DFT results

When neutral antisite Al on the Mn sublattice in intermetallic LaMn$_{4}$Al$_{8}$ in I4/mmm (26-atom cell, from the pure elements) is calculated with DFT-PBEsol (remark: not the ground state), the E$_{f}$ is -0.1 eV.
We ran TPSS on neutral antisite Nb on the Rh sublattice in niobium rhodium phosphide (NbRhP) in Pnma (24-atom cell) and found that its density of states within about 0.4 eV of the Fermi energy is 0.550 states/eV per atom.